[r2SCAN meta-GGA] InGaZnO4 in a low-density amorphous state at 5.24 g/cm³, In atom (bonded to 5 O; 3.16 Å from the defect) at an O vacancy holding one H (charge +1; as H on metal; the missing O was bonded to 1 In, 1 Ga and 1 Zn; nearest metals Zn at 1.9 Å, In at 2.2 Å, Zn at 2.7 Å, Ga at 2.9 Å and In at 3.2 Å) (remark: such values missed their lab check, which had only other elements; a learned potential made the glass): ¹¹⁵In NMR quadrupolar coupling parameter C_Q = 162 MHz, EFG tensor asymmetry = 0.69